Computed values

| crystal | space group | case | functional | remark | result |
|---|---|---|---|---|---|
| bare NiAl(110) | - | C atom (bonded to 3 F and C) of intact adsorbed CF3COOH, coverage 1.08 per nm² | r2SCAN on r2SCAN+rVV10 geometries | - | Bader charge of C (ground state) 1.82 e; Bader charge of C (with the core hole, counting its charge) 0.86 e; adsorbate's gain of Bader electrons with the core hole (which overstates the charge transfer) 0.51 |
| monoclinic zirconium oxide | - | (Hᵢ + Cl_O) complex, charge 0, at a 3-fold site of O, C1 symmetry, atom: the defect's H, with 2 Zr, 2 O and 1 Cl as neighbours | r2SCAN | - | on-site force constant (stiffest axis, with all other atoms held) 8.46 eV/Å²; on-site force constant (middle axis, with all other atoms held) 4.43 eV/Å²; on-site force constant (softest axis, with all other atoms held) 2.87 eV/Å²; harmonic zero-point energy with H less that with D 62 meV |
| LaScO₃ perovskite | - | coherent (001) layer, biaxial misfit strain u_m = 0%, Pnma phase | LDA | not checked against measurements | strain energy relative to the stress-free cell 0.3 meV per formula unit; mean in-plane stress (positive if tensile) 0.2 GPa |
| gas-phase dissociative electron attachment e⁻ + SeMe(SiH3) → Se(SiH3)⁻ + CH3 | - | - | r2SCAN-D4//ωB97X-D3(BJ) | not checked against measurements | thermochemical threshold energy at 0 K -0.19 eV |
| amorphous SiO2 with 4.1 OH per nm² | - | reaction O-[C3H9Si]* + AlEt3 → O-AlEt2* + [C3H9Si]Et (AlEt3 = triethylaluminium) at a full inhibitor layer of (dimethylamino)trimethylsilane (bound by SiMe3(NMe2) + H* → SiC3H9* + C2H7N; 2.8 per nm²), less one molecule per cell,, 1.45 nm² cell | r2SCAN+rVV10 | not checked against measurements; one patch of a glass that a learned potential made; the slab has a lower form | transition-state energy (relative to the separated reactants) 1.17 eV; activation barrier (from the adsorbed state) 2.25 eV; reaction energy (from the separated reactants to the adsorbed products) -1.41 eV; reaction energy (from the separated reactants to the separated products) -1.10 eV |
| BN | F-43m | Ge on B's site, charge +1, no free-carrier scattering, 1e20 defects/cm³ | r2SCAN + T-matrix and Boltzmann transport | this method missed its lab check on dopants that give free carriers; the defect's scattering is probably a little low | reduction of the lattice thermal conductivity at 300 K 57 %; added thermal resistivity at 300 K 1.6 m K/kW |
| erbium-doped Hf₀.₅Zr₀.₅O₂, monoclinic P21/c polymorph, 6.25% cation-site substitution, 1.56% of O sites vacant as compensation | - | film constrained in plane to the (001) net of the polar phase, biaxially strained by -2%, own lowest-energy orientation, alloy modeled by one Hf₁₅Zr₁₅Er₂O₆₃ SQS | r2SCAN+rVV10 | - | mean Born effective charge of Er 3.88 e; mean Born effective charge of Hf 5.15 e; mean Born effective charge of Zr 5.24 e; mean Born effective charge of O -2.60 e |
| dimerized Si(100) (2×1) with a single F chemisorbed on every dimer atom | - | one impact of a neutral 25 eV Ar atom, incident along the normal, on a line that passes 1.31 Å from Si 2.5 Å below the top and 0.63 Å from Si 3.9 Å below the top, slab at 0 K, depths below the host's highest atom, negative above it | r2SCAN molecular dynamics | one trajectory, not a mean | kinetic energy of the slab (at 524.6 fs) 4.47 eV |